DFT results

According to HSE, MgSnP (C2/m) has a calculated lowest direct bandgap of 0.29 eV, a calculated SOC-corrected band gap of 0.12 eV and a calculated minimum vertical band gap in the presence of SOC of 0.12 eV.

At the HSE level, Cs2RuO4 (Pnma) shows a calculated lowest direct bandgap of 2.70 eV.

At the HSE level, CaTiGe2O7 (C2) shows a calculated lowest direct bandgap of 5.00 eV and a calculated SOC-corrected band gap of 4.94 eV.

According to HSE, K3BiTa2O9 (P-3m1) has a calculated lowest direct bandgap of 3.31 eV, a calculated SOC-corrected band gap of 3.02 eV and a calculated minimum vertical band gap in the presence of SOC of 3.35 eV.